compound  symmetry  theory  energy spacing of the two uppermost valence bands [eV]
C15H12N4O  P-1, #2  r²SCAN+rVV10  0.00
Al1 Cl1 H4 Na2 O4  P4/nmm, #129  DFT-r2SCAN  0.21
orthorhombic GeS2  Fdd2, #43  r²SCAN+rVV10  0.00
Dy2 In3 Nd1 Se6  C2/m, #12  r²SCAN+rVV10  1.59
Ce1 Cl6 K2  C2/m, #12  r²SCAN+rVV10  0.03
In2 K3 O6 Rh1  C2/m, #12  DFT-r2SCAN  0.00
Ba2 Cl2 Te1  P-3m1, #164  r²SCAN+rVV10  0.00
Ba1 Cu2 Se6 Te2  P-1, #2  r²SCAN+rVV10  0.46
ordered Cs0.5Rb1.5WS4  P-3m1, #164  r²SCAN+rVV10  0.00
C6H10S2  P21/c  r²SCAN+rVV10  0.00
Ca6 Cl2 I1 N3  P-3m1, #164  DFT-r2SCAN  0.00
K3Li2PtF9  P-3m1  DFT-r2SCAN  0.00